First-principles data

transition-state theory on HSE06-D3(BJ)//r2SCAN+rVV10 run on amorphous SiO2 surface with an OH density of 4.1 nm⁻², butylphosphonic acid adsorbed, 1.45 nm² cell, gas at 10 Pa (remark: not checked against measurements; one patch of a glass that a learned potential made; the slab has a lower form) finished: log10 θ_mol,eq (fractional, non-reactive) at 250 °C = -0.8